First-principles data

We ran HSE06 on Zn2Sn2PBiSb2 in C2 (remark: doubtful: it includes the strain energy of another functional's geometry) and found that its E_form is -0.1 eV/atom. When Ag2 Au2 Pd5 Sn3 in Imm2 is calculated with r2SCAN, the E_form is -0.3 eV/atom. When ordered BeHg0.5Zn0.5Te0.5Se1.5 in Cm is calculated with MACE-MPA-0+D3(BJ) (machine-learned potential), the E_form is -0.4 eV/atom. When C2 F6 Mg1 O6 S2 in R-3 is calculated with LAK (remark: doubtful: it includes the strain energy of another functional's geometry), the E_form is -1.8 eV/atom. When Co1 Ni1 Pd1 Pt1 in I-4m2 is calculated with SOGGA (remark: doubtful: it includes the strain energy of another functional's geometry), the E_form is 0.0 eV/atom. We ran rVV10 on an atomically thin sheet of ordered In0.875Ga0.125Se0.625S0.375 in Pm (1 monolayer) and found that its E_form is -0.5 eV/atom. When A-site-ordered perovskite YMn3Al4O12 is calculated with PBEsol (remark: not the ground state), the E_form is -2.6 eV/atom. We ran vdW-DF-cx on La4NiPt3Sn2 in Cm (remark: doubtful: it includes the strain energy of another functional's geometry) and found that its E_form is -0.9 eV/atom. When N4 V3 W3 in P4mm is calculated with r2SCAN+SOC (remark: doubtful: it includes the strain energy of another functional's geometry), the E_form is -0.7 eV/atom. We ran vdW-DF3-opt2 on Br1 F6 Hg1 P1 in P1 (remark: doubtful: it includes the strain energy of another functional's geometry) and found that its E_form is -2.1 eV/atom. When Ba2 F6 Ni1 in P-3m1 is calculated with r2SCAN+rVV10, the E_form is -3.6 eV/atom. We ran HSE06 on ordered In0.5Al0.5P0.5Sb0.5 in P21/m (remark: doubtful: it includes the strain energy of another functional's geometry) and found that its E_form is -0.1 eV/atom. When As2 Hf1 Mn4 in P42/mnm is calculated with mBEEF (remark: doubtful: it includes the strain energy of another functional's geometry), the E_form is -0.2 eV/atom. When Mo4RuRh7Co4 in Fmm2 is calculated with HSE06, the E_form is 0.1 eV/atom. We ran PET-MAD-S 1.6 (machine-learned potential) on ordered AgSn1.5Si0.5As3 in P1 and found that its E_form is 0.0 eV/atom. When Pt8In in I4/mmm is calculated with N12, the E_form is -0.2 eV/atom. We ran vdW-DF3-opt2 on an atomically thin sheet of F6 Pd1 Ta1 in C2/m (1 monolayer) (remark: doubtful: it includes the strain energy of another functional's geometry) and found that its E_form is -2.5 eV/atom. We ran PBEsol on TiFeAs in P-62m and found that its E_form is -0.8 eV/atom. When ordered Mg0.25Cd0.125Zn0.625O in Pm is calculated with r2SCAN, the E_form is -1.9 eV/atom. We ran PET-OMAD-S+D3(BJ) (machine-learned potential) on a sheet of GaAlSeS in P3m1 (1 layer) and found that its E_form is -0.6 eV/atom. When Al3 Hf3 Ni1 Pt2 in P-62m is calculated with OFR2, the E_form is -0.9 eV/atom. We ran MACE-MPA-0 (machine-learned potential) on C2 N2 Nb1 Zr3 in R-3m and found that its E_form is -1.3 eV/atom. We ran HSE06 on BaSr3Pt4Te4 in C2/m and found that its E_form is -1.3 eV/atom. We ran PBEsol on Gd2Pd4SiGe3 in Amm2 and found that its E_form is -0.9 eV/atom. We ran MS2 on an atomically thin sheet of ordered GeSe0.5Te0.5 in Pmc21 (1 monolayer) (remark: doubtful: it includes the strain energy of another functional's geometry) and found that its E_form is 0.0 eV/atom. When Pb4GeSe5 in I4 is calculated with r2SCAN, the E_form is -0.6 eV/atom. When ordered Ba2Sn0.75Ge0.25P2 in P1 is calculated with PET-MAD-S 1.6 (machine-learned potential), the E_form is -1.0 eV/atom. We ran HSE06 on Ba1 Cr1 O4 in I41/amd and found that its E_form is -2.2 eV/atom. Experiment gives Ba1 Cr1 O4 (Pnma) a formation enthalpy of -2.4667 eV/atom (298 K). When Al4 Au3 Ga1 La2 in P-4m2 is calculated with HSE06, the E_form is -0.8 eV/atom. We ran r2SCAN+D3(BJ)-ATM on Al1 Ge1 O5 Y1 in Pbam and found that its E_form is -3.1 eV/atom. When In2Al2BAs5 in R3m is calculated with TM (remark: doubtful: it includes the strain energy of another functional's geometry), the E_form is 0.0 eV/atom. When Bi1 Ni2 O8 Sb1 in Imm2 is calculated with vdW-DF-C09 (remark: doubtful: it includes the strain energy of another functional's geometry), the E_form is -1.0 eV/atom.